Calculated properties

## β-Si$_{3}$N$_{4}$ (0001) surface (space group P6$_{3}$/m), 5.9-Å-thick slab
DFT-LDA results
E$_{vac}$ − E$_{VBM}$: 6.43 eV